DFT results

cubic ordered CsI₀.₅Br₀.₅ (Fm3̄m) was studied in DFT-PBE (remark: doubtful: it includes the strain energy of another functional's geometry), where its formation energy from the elements equals -1.72 eV/atom. Within MACE-MPA-0 (machine-learned potential), monoclinic Y₂HfTiO₇ (C2/m) (C2/m atomic arrangement with 100% mixed pairs) is found to have a formation energy from the elements of -3.58 eV/atom. trigonal In₂AlAsSb₂ (P3m1) was studied in DFT (LDA), where its formation energy from the elements equals -0.13 eV/atom. Within PET-MAD-S 1.6 (machine-learned potential), monoclinic ordered Zr₀.₅Hf₀.₅Si (P2₁/m) is found to have a formation energy from the elements of -0.92 eV/atom. Within PBE+U, monoclinic Ca₆MnFe₃O₁₂ (C2) is found to have a formation energy from the elements of -2.60 eV/atom. Within DFT-PBEsol, CuPt-ordered Ga₀.₅Al₀.₅As is found to have a formation energy from the elements of -0.18 eV/atom. Within PBE+D3, MgZnO2 (Cmmm) is found to have a formation energy from the elements of -2.00 eV/atom. monoclinic CoTiNi₂Ge₄ (Pm) was studied in PET-OMat-S (machine-learned potential), where its formation energy from the elements equals -0.24 eV/atom. monoclinic TaW₃Mo₃ (Cm) was studied in DFT (LDA) (remark: doubtful: it includes the strain energy of another functional's geometry), where its formation energy from the elements equals -0.04 eV/atom. tetragonal ordered Sn₀.₅Ge₀.₅Se₂ (P4̄2₁m) was studied in DFT-PBE, where its formation energy from the elements equals 0.01 eV/atom. Within DFT-PBE, tetragonal BaSrNb₂O₆ (P4/mmm) is found to have a formation energy from the elements of -2.87 eV/atom. rhombohedral ordered Ga₀.₇₅Al₀.₂₅P (R3m) was studied in DFT (LDA), where its formation energy from the elements equals -0.48 eV/atom. Within DFT-PBEsol, orthorhombic ZnSiH₆ (Imma) (remark: doubtful: it includes the strain energy of another functional's geometry) is found to have a formation energy from the elements of 0.10 eV/atom. Within DFT-PBE, CdFeOTe (Cmmm) (remark: doubtful: it includes the strain energy of another functional's geometry) is found to have a formation energy from the elements of 0.10 eV/atom. Experiment gives MnSi (P213) a formation enthalpy of -14.48 kcal/mol (298 K). Within PBE+D2, B20 manganese monosilicide (remark: doubtful: it includes the strain energy of another functional's geometry) is found to have a formation energy from the elements of -0.50 eV/atom. Within vdW-DF-cx, CuGeO2 (Cm) (remark: doubtful) is found to have a formation energy from the elements of -0.91 eV/atom.